First-principles data

With r²SCAN, we obtain for Al diffusion along the Σ3 (112)[1-10] symmetric tilt grain boundary in fcc Ir (remark: this method missed its lab check) an Al–V pair migration energy along [1-10] (Ir sites) of 1.57 eV, an Al–V pair migration energy along [11-1] (Ir sites) of 1.83 eV and an Al interstitial(cy) migration barrier along [1-10] of 1.65 eV.